Formula & Symmetry & System & Functional & Remark & Result & observed \\
\hline
BCLa2 & C2/m, No. 12 & - & PBEsol & - & calculated density 5.53 g/cm³; E_hull (compound itself excluded from the hull) 27 meV/atom; DOS at E_F 0.68 per eV per atom & - \\
BaPb2Hf2S7 & Cmc21 & - & r²SCANh & - & mean atomic volume 25.5 Å3/atom & - \\
BeCaCdF4O4Se & I-4m2, No. 119 & (310) surface & r2SCAN & - & surface formation energy 0.44 J m⁻² & - \\
As5B4Ga & I-4, No. 82 & - & HSE06 & - & calculated direct band gap 2.63 eV & - \\
AuBiK2 & Cmcm, No. 63 & - & r2SCAN & - & calculated density 5.66 g/cm³; E_hull (compound itself excluded from the hull) -29 meV/atom; cohesive energy E_c 2.38 eV/atom & - \\
LaO4Ta & C2/c, No. 15 & (010) surface, against: GaN & r2SCAN & - & depth of the valence band maximum below the vacuum level in semilocal DFT 7.15 eV; semi-local DFT electron affinity (EA) 2.52 eV & - \\
AuBaSi & P6_3/mmc, No. 194 & (10-12) surface & r2SCAN & - & WF 3.12 eV & - \\
ZnB6N6 & Pmm2 & - & r2SCAN & - & magnetization M 0.00 μ_B/atom & - \\
O9Ta2V4 & P-3c1, No. 165 & - & r2SCAN & - & bulk elastic modulus 181 GPa & - \\
AgV2O6 & P-1 & element: O & r²SCAN+U & - & surface oxygen vacancy formation energy -0.43 eV & - \\
Ag15CuNbO48Ta15 & P1, No. 1 & - & r²SCANh & - & formation energy per atom -2.24 eV/atom & - \\
F8OV2 & Cc, No. 9 & - & r²SCAN+U+rVV10 & - & sliding barrier ΔE_slide 1.51 meV/Å^2 & - \\
Al2FeOsTa2 & Cmcm, No. 63 & - & r2SCAN & - & Fermi velocity (RMS average) 2.24 10⁵ m/s; plasma frequency along the a axis 2.38 eV; b-axis plasma energy ħω_p 2.39 eV; c-axis plasma frequency 2.45 eV & - \\
In2O5Zn2 & R3m, No. 160 & - & HSE06 & - & calculated direct band gap 2.47 eV; calculated electronic band gap E_g with SOC included 2.46 eV; calculated density 6.29 g/cm³; E_hull (compound itself excluded from the hull) 86 meV/atom & In2O5Zn2 (phase not stated): band gap 2.9 eV (3.6e+20 carriers per cm³) \\
Ge12KNa3P12 & P4/m, No. 83 & (100) surface & r²SCAN+rVV10 & - & surface formation energy 0.20 J m⁻² & - \\
Cu2HfI6 & P-3, No. 147 & - & r²SCAN+D4 & - & formation energy per atom -0.61 eV/atom & - \\
CsBaTaO4 & P4/nmm & (001) surface & r²SCAN+rVV10 & - & surface formation energy 0.21 J m⁻² & - \\
Li2ZnSiSe4 & I-42m & - & r²SCAN+rVV10 & - & calculated density 3.98 g/cm³; E_hull (compound itself excluded from the hull) 23 meV/atom; cohesive energy E_c 3.52 eV/atom & - \\
As5STh3 & C2/m, No. 12 & (001) surface & r2SCAN & on (001), O next to Th, H to As and Th & H2O dissociation barrier relative to the adsorbed molecule at the r2SCAN level 0.72 eV; r2SCAN transition-state energy for H2O dissociation -0.1 eV & - \\
Ca3Cd2O5 & C2/m & - & r²SCAN+rVV10 & - & magnetization M 0.00 μ_B/atom & - \\
Al4Co3Re & R-3m, No. 166 & - & r²SCAN, from the Fermi surface & - & ⟨ħω_p⟩ 4.34 eV & - \\
Na2PaTaO6 & P21/c & - & HSEsol & - & mean atomic volume 12.8 Å3/atom & - \\
B6O12U & R-3, No. 148 & - & r2SCAN & - & calculated density 3.02 g/cm³; cohesive energy E_c 6.66 eV/atom & - \\
Hf5KN8Sc2 & R-3m, No. 166 & - & r2SCAN & - & formation energy per atom -1.89 eV/atom & - \\